{"compound": "tetragonal magnesium cobalt aluminum oxide MgCo2Al6O12", "space_group": "I41/amd", "method": "r2SCAN+U+rVV10", "net spin moment [μB/atom]": 0.00}